DFT results

Calculations on the reaction Mg-O + NH3 → Mg-NH2 + H-O of one molecule with one Mg-O bond in MgSiO3 (amorphous) (one 2.09 Å bond picked as representative, attacked Mg with 5 O and leaving O with 1 Si + 3 Mg at 91°/95°/104° to the bond, molecule alongside, before reacting) with r2SCAN+rVV10 (remark: a learned potential made the glass; other bonds change too) yield a r(Mg_attacked–O_leaving) of 2.08 Å, a d(Mg–N) between the attacked atom and the N from the molecule of 2.80 Å, a distance of the transferred hydrogen atom from the molecule's nitrogen atom of 1.02 Å and a distance between the leaving O and the transferred H of 3.06 Å.